Computed values

## rhombohedral GeTe, (0001) in-plane biaxial strain of +2%
r²SCAN results
calculated E<sub>gap</sub>: 0.31 eV
observed: unstrained GeTe (R3m): optical gap = 0.5 eV

## GaSc2BN4 (P3m1)
PBEsol results
calculated E<sub>gap</sub>: 2.53 eV